First-principles data

* RbK3Au2P2 in #6, V_Rb^{0} center, 32-atom simulation cell, with respect to the elemental phases: r²SCAN formation energy 1.25 eV
* Cd3S2Te in #186, V_S^{0} center (site 2 of 2), 48-atom simulation cell, with respect to the elemental phases: MACE-MPA-0 (machine-learned potential) formation energy 2.59 eV
* GeSi7 in #51, V_Si^{0} center (site 5 of 5), 32-atom host supercell, Si-rich regime: HSE (remark: doubtful: it includes the strain energy of another functional's geometry) formation energy 4.01 eV
* BaMnS2O8 in #148, Mn_i^{0} center, 36-atom simulation cell, with respect to the elemental phases: r²SCAN (remark: doubtful: two programs disagree under PBEsol) formation energy 2.88 eV